DFT results

Crystal, Case, Functional, Remark, Result
bare Ru(0001), "reaction Ru(EtCp)2 → C14H17Ru* + H* (by C-H scission; Ru(EtCp)2 = bis(ethylcyclopentadienyl)ruthenium) at a full inhibitor layer of CF3COOH (bound by CF3COOH → C2O2F3* + ½ H2; 6.3 per nm²), less one molecule per cell,, 1.57 nm² cell", optB88-vdW//r2SCAN+rVV10, "not checked against measurements; the inhibitors move aside, over an unknown barrier", "apparent barrier (transition state vs. separated reactants) 1.10 eV; barrier height measured from the adsorbed state 2.29 eV; inhibitor-induced shift in transition-state energy (inhibited minus uninhibited surface, each at its best site) 2.77 eV; reaction energy from the separated reactants to the adsorbed products 0.45 eV"
free-standing (011) slab of polar orthorhombic (Pca21) Hf0.5Zr0.5O2 with 8 cation layers, "polar axis c, Hf and Zr in alternate planes, at -1.5% biaxial strain, with 1 × (OH⁻ added on the positive face and H⁺ added on the negative face) per 36 Å² cell", r2SCAN+rVV10, not checked against measurements; sensitive to the arrangement of H; the k-mesh can miss a band edge, ionization potential E_vac − E_VBM at the positively polarized surface 6.91 eV; ionization energy of the negative polar surface 5.98 eV; EA (positive polar face) 2.77 eV; EA (negative polar face) 1.84 eV; calculated band gap (counting any surface states) 4.14 eV
the reaction Si2H6* + F* → SiH3SiH2* + HF* on Si-terminated TaSi2(10-12), -, harmonic transition-state theory on r2SCAN+rVV10//rev-vdW-DF2, "the same calculation in rev-vdW-DF2 missed its lab check on barriers; a lower path, on which other bonds change too, may exist; a much lower path may exist", "lg(k_rev/s⁻¹) at 300 °C, site-normalised, unit coverages 0.0"
isolated neutral B–Rb atom pair, for the lowest-energy unrestricted determinant found, scalar-relativistic r2SCAN, -, total spin squared ⟨S²⟩ at an interatomic distance of 0.9 Å 2.01; total spin squared ⟨S²⟩ at an interatomic distance of 1 Å 2.02; total spin squared ⟨S²⟩ at an interatomic distance of 1.1 Å 2.02; total spin squared ⟨S²⟩ at an interatomic distance of 1.2 Å 2.02; total spin squared ⟨S²⟩ at an interatomic distance of 1.3 Å 2.03; total spin squared ⟨S²⟩ at an interatomic distance of 1.4 Å 2.03
Si, substitutional Pt impurity (Pt_Si), r2SCAN with HSE06 band edges, -, lowest value of q among the stable charge states -1 e
amorphous In-Ga-Zn oxide (In:Ga:Zn = 5:1:6), "Zn atom (neighbours O at 1.90, 1.93, 2.06 and 2.33 Å; H at 1.99 Å; nearest metal Zn at 2.89 Å; 1.99 Å from the defect) at interstitial H (charge 0; as H on metal; nearest metals Zn at 1.7 Å, Zn at 2.0 Å, Zn at 2.5 Å, In at 2.6 Å and Zn at 3.0 Å)", HSE06 on r2SCAN geometries, a learned potential made the glass; the structure isn't a minimum in HSE06; this form is never the stable one in HSE06, s-orbital spin population in the atom's PAW sphere -0.006 electrons; on-site p spin magnetisation within the PAW radius 0.004 electrons; spin-up minus spin-down d occupation in the atom's PAW sphere 0.022 electrons
the reaction Ti(cyclo[CCHCHCHCH])(N(CH3)2)3* → Ti(N(CH3)2)3* + cyclo[CCHCHCHCH]* on Al-terminated Al3Ti(110), -, rev-vdW-DF2, "the barrier may be too low, as DFT didn't follow the whole path", length of the breaking Ti-C bond in the transition state 3.17 angstrom; magnitude of the TS imaginary frequency with the slab atoms held fixed 75 cm^-1; Bader charge on the adsorbate in the transition state (net) -1.91 e; ΔE_ZPE‡ for the forward reaction -0.02 eV
low-density a-InGaZnO4 (ρ = 4.75 g/cm³), "Zn atom (bonded to 4 O; 3.86 Å from the defect) at an O vacancy (charge +2; the missing O was bonded to 3 In and 1 Ga; nearest metals In at 2.4 Å, In at 2.6 Å, Ga at 2.7 Å, In at 3.0 Å and Zn at 3.6 Å)", r2SCAN meta-GGA, such values missed their lab check; a learned potential made the glass; the structure isn't a minimum in HSE06; includes a lasting rearrangement of the glass, ⁶⁷Zn quadrupolar coupling constant C_Q -22.6 MHz; quadrupole asymmetry parameter η 0.75
parallel bilayer of GaS on H-MoTe2 in AbA BccB stacking, "registry given bottom first, anions in caps, strained to a shared lattice constant a", DFT-LDA, not checked against measurements, d_int (distance between the layers' facing atomic planes) 3.146 angstrom; electrostatic potential difference (vacuum above minus vacuum below) -38.7 mV; rigid-layer shear mode frequency 18.9 cm^-1; interlayer breathing frequency ωLB in the rigid-layer model 28.0 cm^-1
GaN (P63mc) with Se on 6.25% of the N sites (2.7×10²¹ cm⁻³), "periodic array of neutral dopants, at the undoped r2SCAN lattice, no spin-orbit coupling", r2SCAN meta-GGA, not checked against measurements; its carriers are neither clearly free nor bound, "energy shift of the top of the valence band on doping, with the cores of the host atoms lined up 0.249 eV; band-unfolding weight of the VBM state 59 %; Se contribution to the valence band maximum 25 %"
clean W(110), "reaction Ru(tmm)(CO)3 → C7H5O3Ru* + H* (by C-H scission; Ru(tmm)(CO)3 = tricarbonyl(trimethylenemethane)ruthenium) at a full inhibitor layer of aniline (bound by aniline → C6H6N* + ½ H2; 2.0 per nm²), less one molecule per cell,, in-plane cell area 1.48 nm², pressure of the gas 10 Pa", transition-state theory on rev-vdW-DF2//r2SCAN+rVV10, not checked against measurements; with estimated vibrations, "activation energy for reaction out of the adsorbed state from the Arrhenius equation at 250 °C 0.34 eV; log10 of the first-order rate constant for reaction of the adsorbed species, in s⁻¹, at 250 °C 9.8; log10 of the rate constant of the reverse reaction in s⁻¹ at 250 °C 4.2; log10 of the reaction probability at 250 °C 0.0"
"SnCl4 + SiH2 → Sn(SiH2Cl)Cl3 (insertion, gas phase)", -, ωB97X-D3(BJ), -, Hirshfeld charge at the Sn center of the product 0.44 e; Hirshfeld charge at the Si center of the product 0.28 e
gas-phase dissociative ionization e⁻ + Mo(NtBu)H2 → MoH2 + NtBu⁺ (rearranged) + 2 e⁻, -, CCSD(T)//ωB97X-D3(BJ), not checked against measurements; some of this molecule's thresholds have a large triples correction, thermochemical threshold Eth(0 K) 10.90 eV
Mg-substituted polar orthorhombic Hf0.5Zr0.5O2 with Mg on 3.12% of cation sites and 1.56% of the O sites vacant to compensate it, "(111) film, -1% epitaxial strain, one Zr16Hf15MgO63 SQS supercell", HSE06 on r2SCAN+rVV10 geometries, not checked against measurements, calculated band gap (counting any defect levels) 5.27 eV
pristine (110) surface of NiAl, "reaction [C6H6N]* + HfCl4 → Cl* + [C6H6N]HfCl3 at a full inhibitor layer of aniline (bound by aniline → C6H6N* + ½ H2; 4.3 per nm²), in-plane cell area 0.92 nm², pressure of the gas 10 Pa", transition-state theory on rev-vdW-DF2//r2SCAN+rVV10, "not checked against measurements; a lower path may exist; from a constrained structure, not a true saddle; with estimated vibrations", "activation energy for reaction out of the adsorbed state from the Arrhenius equation at 250 °C 2.00 eV; log10 of the first-order rate constant for reaction of the adsorbed species, in s⁻¹, at 250 °C -6.8; log10 of the reaction probability at 250 °C -21.4"
clean ZnO(10-10) (wurtzite), "reaction HfCl4 → HfCl3* + Cl* (dissociative adsorption), 1.34 nm² supercell", transition-state theory on r2SCAN+rVV10, this method missed its lab check on barriers, common logarithm of the rate constant in s⁻¹ for the adsorbed reactant to cross the barrier at 100 °C 7.7; common logarithm of the rate constant in s⁻¹ for the adsorbed reactant to cross the barrier at 200 °C 8.8; common logarithm of the rate constant in s⁻¹ for the adsorbed reactant to cross the barrier at 300 °C 9.5; common logarithm of the rate constant in s⁻¹ for the adsorbed reactant to cross the barrier at 400 °C 10.0